crystal; system; functional; remark; mean effective co-ordination number of gadolinium; average length of the bonds formed by gadolinium [Å]; average Bader effective charge of Gd [e]; minimum Gd–Gd separation [Å]; shortest Gd–V_O distance [Å]; bond-vector change averaged over bonds far from the dopants [Å]
unsupported 6-cation-layer Hf0.5Zr0.5O2 (-111) slab cleaved from the monoclinic P21/c phase; Hf and Zr in alternate planes, with 2 H2O taken up on each face, doped with 2 Gd for Hf and 1 O vacancy per 44 Å² cell, dopants in the outermost cation layer at the face with the higher vacuum level before doping; r²SCAN+rVV10; not checked against measurements; 6.0; 2.290; 2.11; 3.61; 3.76; 0.01